Computed values

Crystal	Space group	Method	Result
MgHfN$_2$	#141	r²SCAN	√⟨u²⟩ per Cartesian component for Mg at 298 K 0.072 Å; √⟨u²⟩ per Cartesian component for Hf at 298 K 0.055 Å; √⟨u²⟩ per Cartesian component for N at 298 K 0.061 Å
Sr2PtTiO6	P21/c	r²SCAN	√⟨u²⟩ per Cartesian component for Sr at 298 K 0.086 Å; √⟨u²⟩ per Cartesian component for Pt at 298 K 0.053 Å; √⟨u²⟩ per Cartesian component for Ti at 298 K 0.066 Å; √⟨u²⟩ per Cartesian component for O at 298 K 0.091 Å
Y2Mo4O15	P21/c	r²SCAN	√⟨u²⟩ per Cartesian component for Y at 298 K 0.084 Å; √⟨u²⟩ per Cartesian component for Mo at 298 K 0.089 Å; √⟨u²⟩ per Cartesian component for O at 298 K 0.127 Å
lithium iron hydroxyphosphate (LiFe(PO$_4$)(OH))	#2	r2SCAN+U	√⟨u²⟩ per Cartesian component for Li at 298 K 0.121 Å; √⟨u²⟩ per Cartesian component for Fe at 298 K 0.068 Å; √⟨u²⟩ per Cartesian component for H at 298 K 0.144 Å; √⟨u²⟩ per Cartesian component for P at 298 K 0.064 Å; √⟨u²⟩ per Cartesian component for O at 298 K 0.085 Å
Ca2ZnBiAs	P21/m	r2SCAN+rVV10	√⟨u²⟩ per Cartesian component for Ca at 298 K 0.126 Å; √⟨u²⟩ per Cartesian component for Zn at 298 K 0.132 Å; √⟨u²⟩ per Cartesian component for Bi at 298 K 0.118 Å; √⟨u²⟩ per Cartesian component for As at 298 K 0.110 Å
IrSn$_2$	#225	r²SCAN	√⟨u²⟩ per Cartesian component for Ir at 298 K 0.081 Å; √⟨u²⟩ per Cartesian component for Sn at 298 K 0.080 Å
PdSnF$_6$	#148	r²SCAN	√⟨u²⟩ per Cartesian component for Pd at 298 K 0.093 Å; √⟨u²⟩ per Cartesian component for Sn at 298 K 0.089 Å; √⟨u²⟩ per Cartesian component for F at 298 K 0.127 Å
CaVOS$_2$	#12	r²SCAN	√⟨u²⟩ per Cartesian component for Ca at 298 K 0.094 Å; √⟨u²⟩ per Cartesian component for V at 298 K 0.104 Å; √⟨u²⟩ per Cartesian component for O at 298 K 0.085 Å; √⟨u²⟩ per Cartesian component for S at 298 K 0.087 Å
SmPd2Ge2	I4/mmm	r²SCAN	√⟨u²⟩ per Cartesian component for Sm at 298 K 0.087 Å; √⟨u²⟩ per Cartesian component for Pd at 298 K 0.099 Å; √⟨u²⟩ per Cartesian component for Ge at 298 K 0.091 Å
chalcopyrite silver aluminum telluride	-	r2SCAN+rVV10	√⟨u²⟩ per Cartesian component for Ag at 298 K 0.171 Å; √⟨u²⟩ per Cartesian component for Al at 298 K 0.119 Å; √⟨u²⟩ per Cartesian component for Te at 298 K 0.124 Å
BiAu$_3$O$_6$	#12	r²SCAN	√⟨u²⟩ per Cartesian component for Bi at 298 K 0.096 Å; √⟨u²⟩ per Cartesian component for Au at 298 K 0.079 Å; √⟨u²⟩ per Cartesian component for O at 298 K 0.108 Å
Ca$_2$InOsO$_6$	#14	r²SCAN	√⟨u²⟩ per Cartesian component for Ca at 298 K 0.083 Å; √⟨u²⟩ per Cartesian component for In at 298 K 0.062 Å; √⟨u²⟩ per Cartesian component for Os at 298 K 0.053 Å; √⟨u²⟩ per Cartesian component for O at 298 K 0.084 Å